{"compound": "Ra2IBr7", "space_group": "P1", "method": "PBEsol", "remark": "doubtful", "harmonic average of the effective mass of holes over crystal directions [m0]": 1.443}
{"compound": "Cu2ZnSiS4", "space_group": "Pmn21", "system": "Sn substituting for Zn, 1 in 4", "method": "PET-OMat-S (machine-learned potential)", "substitution energy [eV]": 1.51}
{"compound": "Ba2CN2I2 (010)", "space_group": "C2/m, no. 12", "system": "4.7 Å slab", "method": "HSE06", "electron affinity [eV]": 1.76}
{"compound": "cesium carbide CsC8", "space_group": "P6/mmm, no. 191", "system": "(10-10) surface, 17.2 Å slab", "method": "PBEsol", "surface energy [J/m2]": 2.60}
{"compound": "scandium nickel silicide Sc2Ni6Si", "system": "(100) slab, roughly 8 angstroms thick, using the ordered phase's crystallographic axes, outermost nickel atoms replaced by cobalt", "method": "GAM", "remark": "doubtful", "workfunction [eV]": 3.87}
{"compound": "Ca2Al2O5", "space_group": "Ima2", "system": "S substituting for O (site 3 of 3), 1 in 20", "method": "r²SCAN", "substitution energy [eV]": 3.64}
{"compound": "intermetallic RhPd5 (010)", "space_group": "Cmmm, no. 65", "system": "17.4 Å slab", "method": "rMS-RPBEl", "remark": "doubtful: it includes the strain energy of another functional's geometry", "surface energy [J/m2]": 1.59}
{"compound": "intermetallic RhAg7", "space_group": "Fm-3m, no. 225", "system": "neutral silver on the rhodium site (Ag_Rh), Ag-rich environment, 32 atoms per supercell", "method": "SevenNet-l3i5 (machine-learned potential)", "defect formation enthalpy ΔH_f [eV]": -0.12}
{"compound": "tantalum telluride TaTe2", "space_group": "P-6m2, no. 187", "system": "free-standing 2D crystal, 2L", "method": "r2SCAN+D3(BJ)", "mean nearest-neighbor separation [angstrom]": 2.792, "thickness d from the bottommost to the topmost atom [angstrom]": 10.54, "mean layer spacing [angstrom]": 6.906}
{"compound": "intermetallic Ag2Al (010)", "space_group": "P2_1/m, no. 11", "system": "6.0 Å slab", "method": "HSE06", "workfunction [eV]": 4.10}
{"compound": "intermetallic W4Pt5Cu (101)", "space_group": "P4/mmm, no. 123", "system": "10.8 Å slab", "method": "optPBE-vdW", "calculated bandgap [eV]": 0.00}
{"compound": "intermetallic LaAu2ZnAl2", "space_group": "C2/m, no. 12", "method": "PBEsol", "density of electronic states g(E) within roughly 0.4 eV on either side of the Fermi level [states/eV per atom]": 0.490}
{"compound": "AgCrTeF2", "space_group": "P2/m, no. 10", "system": "sulfur-on-fluorine substitution (S_F), 1 of 12 replaced", "method": "HSE06", "remark": "doubtful: it includes the strain energy of another functional's geometry", "substitution energy [eV]": 4.07}
{"compound": "intermetallic Hf3Ir2CuAl3 (10-10)", "space_group": "P-62m, no. 189", "system": "6.2 Å slab", "method": "r²SCAN", "workfunction [eV]": 4.19}
{"compound": "indium gallium aluminum phosphide InGaAl2P4", "space_group": "I-42m, no. 121", "system": "(100) surface, 11.1 Å slab", "method": "r²SCAN", "IP [eV]": 5.57}
{"compound": "MnFe2F8", "space_group": "I-42m", "method": "CHGNet 0.3.0 (machine-learned potential)", "remark": "not the ground state", "volume [Å^3/atom]": 11.9}